TaNbO5 in Pmn2_1, -3% equibiaxial strain in (001) by SevenNet-0 (machine-learned potential) => atomic volume 13.9 Å³/atom
In4N3Cl3 in Cm, -0.5% equibiaxial strain in (001) by PET-MAD-S 1.6+D3(BJ) (machine-learned potential) => total energy per atom referenced to zero strain 0.303 meV atom⁻¹, mean in-plane stress (negative in compression) -0.471 GPa
MgZnO2 in P-3m1 by DFT (r2SCAN) => formation enthalpy -2.25 eV atom⁻¹
Y2MoN2O2 in P-6m2, at 2.5 GPa by DFT-PBE (remark: doubtful) => spin polarization near the Fermi level -33.46 %
ErNi2Si2 in I4/mmm, (100) biaxial strain, ε_∥ = +3%, ε_⊥ = 0 by DFT-PBEsol (remark: doubtful: the run may have ended in a false, metastable or unconverged electronic or spin state) => magnetization M 0.50 Bohr magnetons per atom
NbZrTiN3 in P3m1 by DFT-PBEsol => calculated electronic band gap 0.00 eV
YSc4N5 in Immm, -1.5% equibiaxial strain in (001) by DFT (LDA) => calculated electronic band gap 0.00 eV
Zr2N2O in I4/mmm, P = 3 GPa by DFT-PBEsol => volume change -1.857 %
FeCo3 in C2/m by PET-OMat-S (machine-learned potential) => atomic volume 11.1 Å³/atom
CuCo2Ge2 in Pmma by DFT-PBE => longest center-to-vertex distance in the Ge coordination polyhedron 2.654 Å
InB2N2P in P3m1 by WC => calculated electronic band gap 0.34 eV
CaAl2HfO6 in P4/mmm by r2SCAN+rVV10 (remark: without LO-TO splitting) => ω_max(Γ) 858 cm^-1
CdIBr in P4/nmm by WC => D(E) averaged from about 0.2 eV below to about 0.2 eV above E_F 0.146 states/eV per atom
Sn3Ge5 in P3m1, +2% [1-100] uniaxial strain by GFN1-xTB (tight binding) => total energy per atom referenced to zero strain 2.094 meV atom⁻¹, axial stress under uniaxial loading (tensile positive) 1.218 GPa
TiCoNi3Si10 in R3m by PET-OMat-S (machine-learned potential) => single-crystal elastic constant C44 63.32 GPa, VRH Poisson's ratio 0.327, longitudinal sound velocity v_l (polycrystalline) 6.818 km/s, v_t (polycrystal) 3.456 km/s, Debye temperature derived from elastic moduli 480.2 K
BaCaHfZrO6 in Pmmm by DFT-PBEsol (remark: doubtful) => orientationally averaged effective hole mass (harmonic average) 1.232 m_0
BaSe in Fm-3m, lattice parameters set to BaS values by HSE06@PBE => calculated electronic band gap 2.61 eV; vs experiment: unstrained BaSe (Fm-3m): band gap = 3.7 eV
TiNb3O8 in Immm, -1% biaxial strain in the (001) plane by DFT-PBEsol => D(E) averaged from about 0.4 eV below to about 0.4 eV above E_F 0.501 states/eV per atom, total energy per atom referenced to zero strain 4.246 meV atom⁻¹, mean in-plane stress (negative in compression) -5.731 GPa
TaHf2NbSi4 in Pmmm by DFT-PBEsol => D(E) averaged from about 0.2 eV below to about 0.2 eV above E_F 0.471 states/eV per atom
PTaF8 in Cmmm, at 1.5 GPa by PBE+D3(BJ) => orientationally averaged effective hole mass (harmonic average) 1.679 m_0
TaNbN2 in Amm2, -0.5% [100] uniaxial strain by DFT (r2SCAN) => atomic volume 10.6 Å³/atom
Cd2SSe in Cm by vdW-DF-C09 => atomic volume 26.8 Å³/atom
Te in C2/m, at 4 GPa by DFT-PBEsol => theoretical density 7.769 g/cm³, average distance from each atom to its closest neighbor 3.081 Å, closest interatomic contact involving tellurium 3.081 Å; vs experiment: Te (hexagonal-rhombohedral, metallic, P3121) at ambient pressure: density = 6.24 g/cm³
Ti3ZrO8 in P-4m2 by DFT (r2SCAN) => average electron effective mass 0.90 m_0